DFT results

HfTi<sub>3</sub>N<sub>4</sub> in R-3m, +1% uniaxial strain parallel to [0001] | PET-MAD-S 1.6 (machine-learned potential) | cell volume per atom 10 Å3/atom